First-principles data

Hf2ZrNbO8 (Pmm2), +2% biaxial strain in the (001) plane, other dimensions held by DFT (PBE) (remark: doubtful: the average over energy may be far from the value at the Fermi level itself, and can even change the other way) → N(E) within ~0.4 eV of E_F 0.254 states/eV per atom
FeSi2 (Fmmm) by RPBE → N(E) within ~0.4 eV of E_F 0.422 states/eV per atom, largest local spin magnetic moment μ_spin 1.036 μB
Pd₂PtCo₃O₆ (C2/m, no. 12), at 10 GPa by DFT (PBE) → N(E) within ~0.4 eV of E_F 0.271 states/eV per atom
NiPtAg2Ru4 (P4/mmm) by vdW-DF → N(E) within ~0.4 eV of E_F 1.545 states/eV per atom
TaNbO₄ (Pmmm, no. 47), +1% uniaxial strain along [010], other dimensions held by DFT (r2SCAN) → N(E) within ~0.4 eV of E_F 0.385 states/eV per atom, strain-induced change in total energy 1.916 meV atom⁻¹, uniaxial stress (tension positive) 5.665 GPa
Mo₃ReS₅Se₃ (Pm, no. 6), -0.75% biaxial strain in the (001) plane by optB86b-vdW (remark: doubtful: the cell may not be fully relaxed) → N(E) within ~0.4 eV of E_F 0.274 states/eV per atom
Al₃B₅N₈ (P3m1, no. 156) by r2SCAN+SOC → N(E) within ~0.4 eV of E_F 0.156 states/eV per atom
IrTe2 (Pa-3), +3% uniaxial strain along [111] by DFT (PBEsol) → N(E) within ~0.4 eV of E_F 0.669 states/eV per atom
Zr₃AlC₂ MAX phase (P6₃/mmc, no. 194) by revPBE → N(E) within ~0.4 eV of E_F 0.295 states/eV per atom
NbTi3O8 (C2/m), +2.4% biaxial strain in the (100) plane by BLYP (remark: doubtful: the average over energy may be far from the value at the Fermi level itself, and can even change the other way) → N(E) within ~0.4 eV of E_F 0.379 states/eV per atom
PtNi₇Si₈ (Cm, no. 8) by rev-vdW-DF2 → N(E) within ~0.4 eV of E_F 0.290 states/eV per atom
WAl₁₂ (Im-3, no. 204) by DFT (PBEsol) → N(E) within ~0.4 eV of E_F 0.317 states/eV per atom
Ti₂TaNbSi₈ (Cm, no. 8), +1% uniaxial strain along [001], other dimensions held by optB88-vdW → N(E) within ~0.4 eV of E_F 0.402 states/eV per atom
NbW₃S₈ (P-6m2, no. 187), +2% uniaxial strain along [0001], other dimensions held by GFN1-xTB (tight binding) → N(E) within ~0.4 eV of E_F 0.267 states/eV per atom, strain-induced change in total energy 1.600 meV atom⁻¹, uniaxial stress (tension positive) 1.421 GPa
Cr3P (I-4), +1% biaxial strain in the (001) plane by DFT (r2SCAN) (remark: doubtful: the average over energy may be far from the value at the Fermi level itself, and can even change the other way) → N(E) within ~0.4 eV of E_F 0.943 states/eV per atom
NbW₃Se₈ (Pmm2, no. 25), -3% biaxial strain in the (010) plane, other dimensions held by DFT (r2SCAN) (remark: doubtful) → N(E) within ~0.4 eV of E_F 0.275 states/eV per atom
NiAl₅ (Immm, no. 71), at 1.5 GPa by DFT (PBEsol) → N(E) within ~0.4 eV of E_F 0.409 states/eV per atom
HfTi₂VO₈ (P2, no. 3), +1% uniaxial strain along [010] by DFT (LDA) (remark: doubtful) → N(E) within ~0.4 eV of E_F 0.277 states/eV per atom, spin polarization P close to the Fermi level 79.10 %
ZrTa₂C₃ (C2/m, no. 12) by DFT (PBE) → N(E) within ~0.4 eV of E_F 0.288 states/eV per atom, configurational energy (Immm ordering taken as zero) -9.152 meV atom⁻¹
rhombohedral Sb (R-3m) by DFT (PBE) (remark: doubtful) → N(E) within ~0.4 eV of E_F 0.179 states/eV per atom
HfTiV4H8 (I-4) by DFT (r2SCAN) → N(E) within ~0.4 eV of E_F 0.464 states/eV per atom
WNbSe₂Te₂ (P3m1, no. 156), +0.8% biaxial strain in the (0001) plane by DFT (LDA) (remark: doubtful) → N(E) within ~0.4 eV of E_F 0.477 states/eV per atom
InB₅N₄P₂ (P3m1, no. 156) by PBE+D3(BJ) → N(E) within ~0.4 eV of E_F 0.261 states/eV per atom
AlB₇N₆As₂ (Pm, no. 6), on the lattice of AlB7N6P2 by optB88-vdW → N(E) within ~0.4 eV of E_F 0.125 states/eV per atom